## orthorhombic BNb11Si11V (space group Amm2)
r2SCAN results
net magnetic moment μ: 0.0 μ_B/atom